First-principles data

Crystal, Space group, Theory, Result
RuFeLaGe2, No. 119, r2SCAN meta-GGA, volume per atom 18.4 Å³ per atom
Ruddlesden–Popper Cr3Sr4O10, -, r2SCAN+U shifted to the HSE06 gap, refractive index n (λ → ∞) 2.45; ion-clamped dielectric constant 6.02; real part of the complex refractive index at 589 nm 2.90; Δn(λ → ∞) 0.575; birefringence at 589 nm 1.308; optical absorption edge at 1 μm⁻¹ (direct transitions only) 2.42 eV
IrNa6O6, No. 148, r2SCAN meta-GGA, magnitude of e²qQ/h at the O site 5.63 MHz; highest pure quadrupole resonance frequency of oxygen 1.68 MHz
FeZnBa2O6, No. 225, r2SCAN+U, magnetic moment per atom 0.40 μ_B/atom